DFT results

Boltzmann equation in r2SCAN, with Sm's mass set to 49 run on scheelite-type samarium arsenate, temperature: 300, mass of: Sm, mass: 49.0 finished: relative coherence contribution to the lattice thermal conductivity at room temperature (BTE, r2SCAN, one element's mass changed) = 3.37 %, four-phonon contribution to the total scattering rate of heat-carrying phonons at room temperature with one element's mass modified (BTE, r2SCAN) = 2.6 %, Λ50 at room temperature (phonon BTE, r2SCAN, mass of one element changed) = 32.1 nm, a-axis lattice thermal conductivity κ_lat at room temperature with mass substitution on one element (r2SCAN, phonon BTE) = 12.40 W m⁻¹ K⁻¹, κL along b at room temperature (r2SCAN, phonon BTE, modified mass for one element) = 12.40 W m⁻¹ K⁻¹, κph ∥ c (300 K, phonon BTE, DFT-r2SCAN, modified mass for one element) = 9.28 W m⁻¹ K⁻¹
r2SCAN run on S2 Sb1 Sc4 (Cmcm) finished: average volume per atom = 20.4 Å^3/atom
r2SCAN run on Ba5 Mo2 N7 (P-1) finished: mass density = 5.68 g cm⁻³, energy relative to competing phases = -6 meV atom⁻¹, E_coh = 4.99 eV/atom
r2SCAN run on monoclinic bismuth scandate finished: shear modulus of elasticity = 62 GPa, Young's modulus (Y) = 153 GPa
r2SCAN+rVV10 run on Cu1 Ga1 Hg2 Se4 (I-42m) finished: net spin moment = 0.00 μB per atom
r2SCAN run on Al1 Cu1 Te4 Zn2 (I-42m) (remark: without LO-TO splitting) finished: highest phonon wavenumber at q = 0 (without LO–TO splitting) = 304 1/cm
r2SCAN run on Fe7GaAl4 (Cm) finished: bulk modulus B0 = 129 GPa
r2SCAN run on (0 0 1)-oriented As1 Cd1 Cs1 O4 surface (P21/m) finished: γ_surf = 0.15 J/m²
r2SCAN run on Al1 Cu1 S1 Se1 (Cc) finished: a-axis lattice thermal conductivity at room temperature (r2SCAN, phonon BTE) = 5.99 W m⁻¹ K⁻¹, phonon thermal conductivity along b at room temperature from r²SCAN Boltzmann transport calculations = 5.45 W m⁻¹ K⁻¹, lattice contribution to the c-axis thermal conductivity at room temperature from Boltzmann transport theory at the r2SCAN level = 6.26 W m⁻¹ K⁻¹, Λ at κ_cum/κL = 0.5 (r2SCAN phonon BTE, 300 K) = 180.2 nm, r2SCAN-BTE orientationally averaged lattice thermal conductivity at room temperature in the isotopically pure limit = 6.00 W m⁻¹ K⁻¹, four-phonon scattering fraction for heat-carrying modes at room temperature from the Boltzmann transport equation with r2SCAN = 11.8 %
r2SCAN+rVV10 run on As1 O4 Pb1 Rb1 (P21/m) finished: formation energy from the elements = -1.66 eV/atom
r2SCAN run on Ag1 Ca1 Zn1 (Pnma) finished: average volume per atom = 21.8 Å^3/atom
r2SCAN run on B2 Mn1 W1 (Amm2) finished: mass density = 11.30 g cm⁻³, energy relative to competing phases = -11 meV atom⁻¹, E_coh = 6.33 eV/atom, density of states at the Fermi level = 0.20 per eV per atom
r2SCAN run on Ca1 Ge1 O5 Sn1 (P-1) finished: shear modulus of elasticity = 56.4 GPa, Young's modulus (Y) = 145 GPa
r2SCAN run on Bi1 Ga2 S4 (P4/nnc) finished: formation energy from the elements = -0.72 eV/atom
r2SCAN run on YReO4 (Cmcm) finished: mass density = 7.18 g cm⁻³, energy relative to competing phases = 50 meV atom⁻¹, E_coh = 6.44 eV/atom, density of states at the Fermi level = 0.19 per eV per atom
r2SCANh run on Cl5 Cs2 Ni1 (P4/mmm) finished: calculated direct band gap = 1.64 eV, calculated fundamental gap including spin–orbit effects = 1.61 eV, mass density = 3.20 g cm⁻³, energy relative to competing phases = 51 meV atom⁻¹
r2SCAN run on O10 P2 Pb2 U1 (P-1) finished: r2SCAN electronic dielectric constant = 3.49
r2SCAN run on Sc3GeSe2 (Immm) finished: formation energy from the elements = -1.60 eV/atom
r2SCAN run on Mg2 N3 Ta1 (Cmc21) finished: a-axis lattice thermal conductivity at room temperature (r2SCAN, phonon BTE) = 31.35 W m⁻¹ K⁻¹, phonon thermal conductivity along b at room temperature from r²SCAN Boltzmann transport calculations = 32.20 W m⁻¹ K⁻¹, lattice contribution to the c-axis thermal conductivity at room temperature from Boltzmann transport theory at the r2SCAN level = 37.55 W m⁻¹ K⁻¹, Λ at κ_cum/κL = 0.5 (r2SCAN phonon BTE, 300 K) = 184.6 nm, r2SCAN-BTE orientationally averaged lattice thermal conductivity at room temperature in the isotopically pure limit = 34.43 W m⁻¹ K⁻¹, four-phonon scattering fraction for heat-carrying modes at room temperature from the Boltzmann transport equation with r2SCAN = 2.3 %
r2SCAN run on copper germanium sulfide (Imm2) finished: bulk modulus B0 = 82 GPa
r2SCAN run on Mg1 O2 Zn1 (Pmc21) finished: average volume per atom = 11.8 Å^3/atom
r2SCAN, Reuss's bound at 300 K run on Cu4 Si4 Zr3 (Immm) finished: Reuss bulk modulus KR at room temperature (r2SCAN) = 149.2 GPa
r2SCAN run on Mo2 Ru1 V3 (Cmmm) finished: average volume per atom = 14.0 Å^3/atom
r2SCAN+rVV10 run on (2 1 0)-oriented Bi1 Hg1 Li2 surface (Fm-3m) finished: γ_surf = 0.61 J/m²